Simulation summary

With r²SCAN, we obtain for Au₃Sc (space group P6₃/mmc) an E_form of -0.64 eV/atom.

With r²SCAN, we obtain for Ru2ZnGe (space group P4/mmm) a density of states within about 0.4 eV of the Fermi energy of 0.864 states/eV per atom.

Calculations on a 2D slab of BiSnSbTe₄ (two layers, parallel, Te over Bi) with rev-vdW-DF2 (remark: doubtful) yield an EA of 4.55 eV.

With PET-MAD-S 1.6+D3(BJ) (machine-learned potential), we obtain for a sheet of MoSeTe (two layers, turned 180°, Se over Te) a binding energy per unit area between the two layers of 0.297 J m-2.